Calculated properties

In4GaAlP6 (Pm) by DFT-PBE → a-axis length 7.109 angstrom, unit-cell parameter b 4.099 angstrom, c lattice constant 10.05 angstrom
GaIn₅Se₆ (Cm), atomically thin sheet, 1 layer by PET-OMAD-S+D3(BJ) (machine-learned potential) → enthalpy of formation -0.33 eV/atom
Zn₅V₄ (I4/mmm) by DFT-PBEsol (remark: doubtful: the average over energy may be far from the value at the Fermi level itself, and can even change the other way) → density of states within about 0.4 eV of the Fermi energy 0.629 states/eV per atom
Ga₃AsP₂ (Cmc2₁), (100) face, 11.6 Å film by vdW-DF-cx → valence band maximum below the vacuum level 5.16 eV
Ga₅InN₆ (P3m1), neutral N vacancy (V_N) (site 2 of 6), 36-atom cell, from the pure elements by DFT-PBE → formation energy E_f 3.32 eV
In₄Cu (Ccce) by PET-MAD-S 1.6 (machine-learned potential) → enthalpy of formation -0.02 eV/atom
Ga2NAs (P3m1), (11-20) surface, 5.4 Å film by DFT-PBE → surface energy σ 0.29 J/m^2
AuHO₂ (Pmn2₁) by rVV10 → calculated energy gap 1.12 eV